Formula, Space group, System, Method, Remark, Result
alpha-Al2O3, R-3c, "Zr on Al's site, charge -1, spin 1, about C3 symmetry, nucleus: Al with 6 O at 1.84 to 1.97 Å, 4.76 Å from the atom with the most spin, mean of 3 alike", HSE06 hybrid DFT, "the sign means little, as η is near 1", e²qQ/h of ²⁷Al 2.13 MHz; ηQ 0.91
AlN, -, "phosphorus at the aluminum position (P_Al), charge +1, spin 1/2, about Cs symmetry, nucleus: Al with 4 N at 1.88 to 1.90 Å, 5.18 Å from the atom with the most spin, mean of 2 alike", PBEsol on HSE06 geometries, this charge is never the stable one, e²qQ/h of ²⁷Al 1.76 MHz; Voronoi spin population of the atom 0.004 electrons
diamond cubic Si, Fd-3m, "Al on Si's site next to Au on Si's site, charge +1, spin 1/2, about Cs symmetry, nucleus: Al with 3 Si at 2.42 to 2.44 Å and 1 Au at 2.56 Å, part of the defect, 3.98 Å from the atom with the most spin", PBEsol on HSE06 geometries, -, e²qQ/h of ²⁷Al 15.3 MHz; Voronoi spin population of the atom 0.019 electrons
rutile (TiO2), -, "aluminum at the titanium position (Al_Ti), charge +1, spin 1, about Cs symmetry, nucleus: Al with 6 O at 1.87 to 1.95 Å, part of the defect, 1.95 Å from the atom with the most spin", r²SCAN on HSE06 geometries, "the sign means little, as η is near 1", e²qQ/h of ²⁷Al -1.54 MHz
m-HfO2, -, "aluminum at the hafnium position (Al_Hf), charge 0, spin 1/2, about C1 symmetry, nucleus: Al with 6 O at 1.85 to 2.10 Å, part of the defect, 2.1 Å from the atom with the most spin", PBEsol on HSE06 geometries, "a lower, rearranged state exists", e²qQ/h of ²⁷Al 5.16 MHz; Voronoi spin population of the atom -0.006 electrons
monoclinic HfZrO4, "Pc, no. 7", "complex of a vacancy on the oxygen sublattice and aluminum at the zirconium position (V_O–Al_Zr), polar orthorhombic phase, Hf and Zr in alternate (001) planes, charge +2, spin 1/2, on the O site with 2 Hf and 2 Zr at a mean 2.19 Å, about C1 symmetry, nucleus: Al with 6 O at 1.92 to 1.98 Å, part of the defect, 1.95 Å from the atom with the most spin", PBEsol on HSE06 geometries, -, e²qQ/h of ²⁷Al 3.50 MHz; Voronoi spin population of the atom -0.006 electrons